Within PBE, Ba2TiSnO6 (Fm-3m) (-0.8% equibiaxial strain in (001)) is found to have an energy relative to the unstrained cell of 1.716 meV/atom and a mean in-plane stress, positive in tension of -2.495 GPa.
LiBi (P4/mmm) (+2.4% uniaxial strain along [100]) was studied in PBEsol (remark: doubtful: the k-mesh, or the interpolation on it, may be too coarse; without LO-TO splitting), where its top optical phonon equals 268 cm-1.
CdMg3O4 (P3m1) was studied in PET-OMat-S (machine-learned potential), where its elastic constant C44 equals 38.95 GPa, its Poisson's ratio (Hill average) equals 0.333, its longitudinal speed of sound in a polycrystal equals 6.396 km/s, its transverse speed of sound in a polycrystal equals 3.204 km/s and its elastic Debye temperature equals 450.8 K.
HfZr2TiO8 (P-4m2) was studied in HSE06, where its theoretical band gap equals 3.79 eV.
Cs6VSiF14 (Cmmm) was studied in PBE+U, where its volume equals 21.0 Å³/atom.
Within HSE06, CdTe (cadmium telluride) (uniaxial strain ∥ [111]: -0.5%) is found to have a theoretical smallest direct gap of 1.393 eV. Measurements on unstrained CdTe (F-43m) find a band gap of 1.45 eV (298 K).
Within rSCAN, Cd5SSe4 (R3m) is found to have a volume of 28.2 Å³/atom.
InAlPAs (R3m) (-1% equibiaxial strain in (10-10)) was studied in PBEsol, where its theoretical band gap equals 0.78 eV.
Within r²SCAN, Ru5Ir3Ag2 (Cmmm) (remark: doubtful: it includes the strain energy of another functional's geometry) is found to have an energy of formation of 0.40 eV/atom.
Within GFN1-xTB (tight binding), PbSi5N8 (F-43m) is found to have a volume of 9.9 Å³/atom.
SbB3N4 (Pmm2) was studied in r²SCAN+D4, where its density of states within about 0.2 eV of the Fermi level equals 0.209 states/eV per atom.
SnO2 (stannic oxide) (P6222) was studied in PBE, where its energy of formation equals -1.24 eV/atom. Experiment gives SnO2 (rutile, P42/mnm) a formation enthalpy of -138.8 kcal/mol.
Within LDA, Sc2Bi2Te3 (R-3m) is found to have an energy of formation of -0.88 eV/atom.
GeO2 (germania) (C2/c) (+0.5% equibiaxial strain in (001)) was studied in HSE06@PBE, where its theoretical smallest direct gap equals 5.522 eV. Experiment gives unstrained GeO2 (rutile, P42/mnm) a band gap of 4.68 eV.
Pt10In2CS (Pmmm) was studied in PET-MAD-S 1.6 (machine-learned potential) (remark: doubtful: it relaxed to a cell whose proportions differ from the given one's by over 8%), where its volume equals 15.4 Å³/atom.
Within PBE, HfSi4C3Ge2 (P3m1) is found to have a density of states within about 0.2 eV of the Fermi level of 0.241 states/eV per atom.